[rev-vdW-DF2//r²SCAN+rVV10] a-SiO2 with a surface OH coverage of 4.1 per nm², reaction O-[C5H13O2Si]* + HfCl4 → O-HfCl3* + [C5H13O2Si]Cl at a full inhibitor layer of trimethoxy(propyl)silane (bound by Si(nPr)(OMe)3 + H* → SiC5H13O2* + CH4O; 2.8 per nm²), less one molecule per cell,, simulation cell cross-section 1.45 nm² (remark: not checked against measurements; an unconfirmed saddle; one patch of a glass that a learned potential made; the slab has a lower form): ETS relative to the separated reactants = 1.05 eV, surface reaction barrier starting from the adsorbed state = 2.09 eV
[r²SCAN+rVV10] clean (100) surface of TiN, reaction [C5HF6O2]* + Ru(tmm)(CO)3 → [C5HF6O2]Ru(tmm)(CO)2* + CO (Ru(tmm)(CO)3 = tricarbonyl(trimethylenemethane)ruthenium) at a full inhibitor layer of hexafluoroacetylacetone (enol) (bound by Hhfac → C5HO2F6* + ½ H2; 2.8 per nm²), less one molecule per cell,, simulation cell cross-section 1.78 nm² (remark: not checked against measurements; a structure isn't fully relaxed; from a constrained structure, not a true saddle; its electronic state is in doubt): ETS relative to the separated reactants = 2.30 eV, surface reaction barrier starting from the adsorbed state = 3.13 eV
[rev-vdW-DF2//r²SCAN+rVV10] a-TiO2 with a surface OH coverage of 4.1 per nm², reaction Ru(tmm)(CO)3 → Ru(tmm)(CO)2* + CO (Ru(tmm)(CO)3 = tricarbonyl(trimethylenemethane)ruthenium) at a full inhibitor layer of ethanol (bound by EtOH + OH* → C2H5O* + H2O; 4.1 per nm²), less one molecule per cell,, simulation cell cross-section 1.46 nm² (remark: not checked against measurements; an unconfirmed saddle; one patch of a glass that a learned potential made): ETS relative to the separated reactants = 1.22 eV, surface reaction barrier starting from the adsorbed state = 1.75 eV, ΔETS = ETS(with inhibitor) − ETS(without inhibitor), best site on each surface = 0.17 eV
[PBE0-D3(BJ) on r²SCAN+rVV10 geometries] amorphous Si28B6P4O75 (BPSG, 3 B : 2 P : 14 Si), reaction P=O + HF → P(F)-OH of one molecule with one P=O bond, for one 1.45 Å bond taken as typical, with the attacked P fourfold coordinated by O at 1.45, 1.54, 1.57 and 1.60 Å and the doubly bonded O 1-fold coordinated by P (remark: barely checked against measurements; the glass is a bond-switching model; other bonds change too; probably about 0.2 eV too low, to judge by coupled cluster on molecules; the highest of 2 saddles): ETS (vs. free gas + empty glass) = 0.46 eV, reaction barrier measured from the molecule's most stable state beside the bond = 0.61 eV
[r²SCAN+rVV10] W(110) (clean surface), reaction HfCp2Cl2 → Hf(C5H5)2Cl* + Cl* (HfCp2Cl2 = dichlorobis(cyclopentadienyl)hafnium) at a full inhibitor layer of acetic acid (bound by AcOH → C2H3O2* + ½ H2; 7.4 per nm²), less one molecule per cell,, simulation cell cross-section 1.48 nm² (remark: not checked against measurements; from a constrained structure, not a true saddle; the inhibitors move aside, over an unknown barrier): ETS relative to the separated reactants = 1.43 eV, surface reaction barrier starting from the adsorbed state = 1.86 eV
[r²SCAN+rVV10] Cu(111) (clean surface), reaction HfCp(NMe2)3 → C11H22HfN3* + H* (by C-H scission; HfCp(NMe2)3 = (cyclopentadienyl)tris(dimethylamido)hafnium) at a full inhibitor layer of pyridine (bound by pyridine → C5H4N* + ½ H2; 4.7 per nm²), simulation cell cross-section 1.48 nm² (remark: not checked against measurements; the inhibitors move aside, over an unknown barrier): ETS relative to the separated reactants = 2.04 eV, surface reaction barrier starting from the adsorbed state = 2.69 eV, ΔETS = ETS(with inhibitor) − ETS(without inhibitor), best site on each surface = 2.68 eV
[r²SCAN+rVV10] bare Co(0001), reaction [C6H17N2Si]* + Ru(EtCp)2 → EtCp* + [C6H17N2Si]Ru(EtCp)* (Ru(EtCp)2 = bis(ethylcyclopentadienyl)ruthenium) at a full inhibitor layer of bis(dimethylamino)dimethylsilane (bound by SiMe2(NMe2)2 → SiC6H17N2* + ½ H2; 0.7 per nm²), 1.47 nm² cell (remark: not checked against measurements; from a constrained structure, not a true saddle): ETS relative to the separated reactants = 1.37 eV, surface reaction barrier starting from the adsorbed state = 1.93 eV
[PBE0-D3(BJ) on r²SCAN+rVV10 geometries] amorphous HfAl2O5, reaction Al-O + NH3 → Al-NH2 + H-O of one molecule with one Al-O bond, lowest found in a search over such bonds (remark: barely checked against measurements; a learned potential made the glass; probably about 0.2 eV too low, to judge by coupled cluster on molecules; the search is unsure in glasses with a metal; includes a lasting rearrangement of the glass): ETS (vs. free gas + empty glass) = 0.53 eV
[rev-vdW-DF2//r²SCAN+rVV10] a-Al2O3 with a surface OH coverage of 7.2 per nm², reaction [C2H5O]* + HfCl4 → Cl* + [C2H5O]HfCl3 at a full inhibitor layer of ethanol (bound by EtOH + OH* → C2H5O* + H2O; 5.4 per nm²), less one molecule per cell,, simulation cell cross-section 1.11 nm² (remark: not checked against measurements; from a constrained structure, not a true saddle; one patch of a glass that a learned potential made; the products lie above the transition state; the slab has a lower form): ETS relative to the separated reactants = -0.24 eV
[rev-vdW-DF2//r²SCAN+rVV10] Ru(0001) (clean surface), reaction Ta(NMe2)5 → C10H29N5Ta* + H* (by C-H scission; Ta(NMe2)5 = pentakis(dimethylamido)tantalum) at a full inhibitor layer of acetic acid (bound by AcOH → C2H3O2* + ½ H2; 7.6 per nm²), less one molecule per cell,, simulation cell cross-section 1.57 nm² (remark: not checked against measurements): ETS relative to the separated reactants = 1.68 eV, surface reaction barrier starting from the adsorbed state = 2.20 eV, ΔETS = ETS(with inhibitor) − ETS(without inhibitor), best site on each surface = 3.14 eV
[rev-vdW-DF2 on r²SCAN+rVV10 geometries] a-SiCN:H (21 at.% H, Si46N32C26H28), reaction Si-C + NH3 → Si-NH2 + H-C of one molecule with one Si-C bond, one bond selected for low E_product, r = 1.91 Å, θ(Si–C–X) = 84°/114°/122°, nearest neighbors of attacked Si: 2 N and 2 C, of leaving C: 1 H and 3 Si (remark: barely checked against measurements; the glass is a bond-switching model; this glass's gap and easiest reactions may be those of defects; probably about 0.2 eV too low, to judge by coupled cluster on molecules): ETS (vs. free gas + empty glass) = 1.29 eV, reaction barrier measured from the molecule's most stable state beside the bond = 0.68 eV
[HSE06-D3(BJ)//r²SCAN+rVV10] a-InGaZnO4 with a surface OH coverage of 6.9 per nm², reaction O-H* + Hf(NMe2)4 → O-Hf(NMe2)3* + HNMe2 (Hf(NMe2)4 = tetrakis(dimethylamido)hafnium) at a full inhibitor layer of aniline (bound by aniline + OH* → C6H6N* + H2O; 4.3 per nm²), simulation cell cross-section 1.16 nm² (remark: not checked against measurements; a higher saddle may lie on the way; its electronic state is in doubt; may be too low, as electrons probably enter the slab's coarsely sampled conduction band; one patch of a glass that a learned potential made; the slab has a lower form): ETS relative to the separated reactants = 3.46 eV, surface reaction barrier starting from the adsorbed state = 4.32 eV, ΔETS = ETS(with inhibitor) − ETS(without inhibitor), best site on each surface = 5.42 eV
[r²SCAN+rVV10] bare (001) face of TiSi2 in the C54 structure (Strukturbericht notation), reaction MoCl5 → MoCl4* + Cl* at a full inhibitor layer of acetic acid (bound by AcOH → C2H3O2* + H*; 3.2 per nm²), less one molecule per cell,, simulation cell cross-section 1.57 nm² (remark: not checked against measurements; the slab has a lower form): ETS relative to the separated reactants = -4.48 eV, ΔETS = ETS(with inhibitor) − ETS(without inhibitor), best site on each surface = 2.77 eV, E(adsorbed products) − E(separated reactants) = -5.01 eV
[rev-vdW-DF2//r²SCAN+rVV10] Pt(111) (clean surface), reaction MoCl5 → MoCl4* + Cl* at a full inhibitor layer of acetylacetone (enol) (bound by Hacac → C5H7O2* + ½ H2; 2.4 per nm²), less one molecule per cell,, simulation cell cross-section 1.67 nm² (remark: not checked against measurements): ETS relative to the separated reactants = -2.03 eV, ΔETS = ETS(with inhibitor) − ETS(without inhibitor), best site on each surface = 0.33 eV, E(adsorbed products) − E(separated reactants) = -2.28 eV
[r²SCAN on r²SCAN+rVV10 geometries] organosilicate glass (SiCOH) with one methyl group to each Si (modelled as Si22C22O33H66), reaction Si-O + HF → Si-F + H-O of one molecule with one Si-O bond, at one 1.63 Å bond picked for a low product, with the attacked Si bonded to 3 O and 1 C, and the leaving O to 2 Si at an angle of 135° to the bond (remark: barely checked against measurements; the glass is a bond-switching model; probably about 0.2 eV too low, to judge by coupled cluster on molecules): ETS (vs. free gas + empty glass) = 0.80 eV, reaction barrier measured from the molecule's most stable state beside the bond = 0.91 eV
[rev-vdW-DF2//r²SCAN+rVV10] a-HfO2 with a surface OH coverage of 6.7 per nm², reaction [C4H9N]H* + Hf(NMe2)4 → [C4H9N]Hf(NMe2)3* + HNMe2 (Hf(NMe2)4 = tetrakis(dimethylamido)hafnium) at a full inhibitor layer of butylamine (bound by BuNH2 + OH* → C4H10N* + H2O; 4.2 per nm²), simulation cell cross-section 1.19 nm² (remark: not checked against measurements; one patch of a glass that a learned potential made): ETS relative to the separated reactants = 1.78 eV, surface reaction barrier starting from the adsorbed state = 2.43 eV, E(adsorbed products) − E(separated reactants) = 0.91 eV, reaction energy from the separated reactants to the separated products = 0.57 eV
[r²SCAN on r²SCAN+rVV10 geometries] Si36F8O68 model of FSG (SiOF) containing 7 atom % F, reaction Si-O + HF → Si-F + H-O of one molecule with one Si-O bond, lowest of all such bonds tested (remark: barely checked against measurements; the glass is a bond-switching model; probably about 0.2 eV too low, to judge by coupled cluster on molecules; the attacked bond doesn't fully break): ETS (vs. free gas + empty glass) = 0.71 eV
[r²SCAN+rVV10] amorphous Si3N4 surface with 4.3 NH2 nm⁻² and 4.3 NH nm⁻², reaction Mo(CO)6 → Mo(CO)5* + CO at a full inhibitor layer of CF3COOH (bound by CF3COOH + NH2* → C2O2F3* + NH3; 3.4 per nm²), less one molecule per cell,, simulation cell cross-section 1.16 nm² (remark: not checked against measurements; its edge-sharing tetrahedra may be unusually reactive; one patch of a glass that a learned potential made; the slab has a lower form): ETS relative to the separated reactants = 0.73 eV, surface reaction barrier starting from the adsorbed state = 1.42 eV, ΔETS = ETS(with inhibitor) − ETS(without inhibitor), best site on each surface = 0.19 eV, E(adsorbed products) − E(separated reactants) = 0.09 eV, reaction energy from the separated reactants to the separated products = 0.23 eV
[HSE06-D3(BJ)//r²SCAN+rVV10] a-Ta2O5 with a surface OH coverage of 4.7 per nm², reaction [C6H6N]* + Ru(tmm)(CO)3 → [C6H6N]Ru(tmm)(CO)2* + CO (Ru(tmm)(CO)3 = tricarbonyl(trimethylenemethane)ruthenium) at a full inhibitor layer of aniline (bound by aniline + OH* → C6H6N* + H2O; 3.9 per nm²), less one molecule per cell,, simulation cell cross-section 1.27 nm² (remark: not checked against measurements; from a constrained structure, not a true saddle; one patch of a glass that a learned potential made; the slab has a lower form): ETS relative to the separated reactants = 1.78 eV, surface reaction barrier starting from the adsorbed state = 2.43 eV
[optB88-vdW//r²SCAN+rVV10] Mo(110) (clean surface), reaction Mo(NtBu)2(NMe2)2 → Mo(NtBu)(NMe2)2* + NtBu* (Mo(NtBu)2(NMe2)2 = bis(tert-butylimido)bis(dimethylamido)molybdenum) at a full inhibitor layer of trimethoxy(propyl)silane (bound by Si(nPr)(OMe)3 → SiC5H13O2* + CH2O* + ½ H2; 2.0 per nm²), simulation cell cross-section 1.54 nm² (remark: not checked against measurements; from a constrained structure, not a true saddle; its electronic state is in doubt): ETS relative to the separated reactants = 5.77 eV, surface reaction barrier starting from the adsorbed state = 6.93 eV, ΔETS = ETS(with inhibitor) − ETS(without inhibitor), best site on each surface = 9.99 eV
[HSE06-D3(BJ)//r²SCAN+rVV10] hydroxylated monoclinic ZrO2(-111) facet bearing 4.5 bridging OH groups per square nanometer, reaction O-H* + MoCl5 → O-MoCl4* + HCl at a full inhibitor layer of bis(dimethylamino)dimethylsilane (bound by SiMe2(NMe2)2 + H* → SiC4H12N* + C2H7N; 2.3 per nm²), simulation cell cross-section 1.33 nm² (remark: not checked against measurements; a structure isn't fully relaxed; from a constrained structure, not a true saddle; the reference layer relaxed to a lower form): ETS relative to the separated reactants = 2.73 eV, surface reaction barrier starting from the adsorbed state = 3.26 eV, ΔETS = ETS(with inhibitor) − ETS(without inhibitor), best site on each surface = 5.17 eV
[r²SCAN on r²SCAN+rVV10 geometries] amorphous SiBCN with 8 at.% H (Si28B24N54C8H10 model), reaction Si-N + H2 → Si-H + H-N of one molecule with one Si-N bond, 3-bond average, typical sites (remark: barely checked against measurements; the glass is a bond-switching model; this glass's gap and easiest reactions may be those of defects; probably about 0.2 eV too low, to judge by coupled cluster on molecules; many such bonds gave no path; at some sites the attacked bond doesn't fully break): ETS (vs. free gas + empty glass) = 2.74 eV, reaction barrier measured from the molecule's most stable state beside the bond = 2.43 eV
[optB88-vdW//r²SCAN+rVV10] Cu2O(100) with 5.6 bridging OH per nm² (a model of copper's native oxide), reaction WCl5 → WCl4* + Cl* (with one of the surface's O pulled off it and onto the W, so that the unit has no bond to the surface), 1.43 nm² cell (remark: r2SCAN+rVV10 missed its lab check on barriers; a lower path may exist): ETS relative to the separated reactants = -1.52 eV
[rev-vdW-DF2 on r²SCAN+rVV10 geometries] organosilicate glass (SiCOH) with CH3/Si = 2/3 (Si27C18O45H54 model), reaction Si-CH3 + CH3OH → Si-OCH3 + CH4 of one molecule with one Si-CH3 bond, at one 1.84 Å bond picked for a low transition state and for a low product, with the attacked Si bonded to 3 O and 1 C, and the leaving C to 3 H and 1 Si at angles of 109°, 112° and 112° to the bond (remark: barely checked against measurements; the glass is a bond-switching model; probably about 0.2 eV too low, to judge by coupled cluster on molecules): ETS (vs. free gas + empty glass) = 1.41 eV, reaction barrier measured from the molecule's most stable state beside the bond = 1.97 eV